Within DFT-HSE06, Ca2Ga4Se7S in Pm (remark: doubtful: it includes the strain energy of another functional's geometry) is found to have a ΔH_mix relative to CaGa2S4 (Cccm) and CaGa2Se4 (Cccm) of 2.205 meV atom⁻¹.